DFT results

| Crystal | Space group | Theory | θD from the mean sound velocity [K] |
|---|---|---|---|
| Sn2GeSi2 | R-3m | DFT-PBEsol | 284.6 |